Computed values

Al1 Cu6 Zn6 in Fmm2 by r2SCAN, from the Fermi surface => average Drude plasma frequency 5.57 eV
C1 Lu2 N1 in P4/mmm by r2SCAN, from the Fermi surface => average Drude plasma frequency 5.45 eV
Mo1 Nb1 in Pm-3m by r2SCAN, from the Fermi surface => average Drude plasma frequency 8.41 eV
Ca2 Ge2 Mg1 in P4/mbm by r2SCAN, from the Fermi surface => average Drude plasma frequency 2.89 eV
VCoAs in F-43m by r2SCAN, from the Fermi surface => average Drude plasma frequency 2.34 eV
Sn5Bi6 in R-3m by r2SCAN, from the Fermi surface => average Drude plasma frequency 7.01 eV
Sc15Os5C19 in P-1 by r2SCAN+rVV10, from the Fermi surface => average Drude plasma frequency 1.95 eV
Au4 Sr1 Zn1 in P-6m2 by r2SCAN, from the Fermi surface => average Drude plasma frequency 5.99 eV
211 MAX phase V2AlC by r2SCAN, from the Fermi surface => average Drude plasma frequency 4.07 eV
Ba2 Hf1 Nb1 O6 in Fm-3m by r2SCAN, from the Fermi surface => average Drude plasma frequency 2.78 eV
rocksalt TmS by r2SCAN, from the Fermi surface => average Drude plasma frequency 7.33 eV
BiInSe2 in P4/mmm by r2SCAN+rVV10, from the Fermi surface => average Drude plasma frequency 5.07 eV
Ru4 Sc3 Th1 in R-3m by r2SCAN, from the Fermi surface => average Drude plasma frequency 3.90 eV
Po3 Se4 in C2/c by r2SCAN+rVV10, from the Fermi surface => average Drude plasma frequency 3.70 eV
WC-type TaN by r2SCAN, from the Fermi surface => average Drude plasma frequency 0.95 eV
Pd1 Rb4 in Pmmn by r2SCAN+rVV10, from the Fermi surface => average Drude plasma frequency 2.69 eV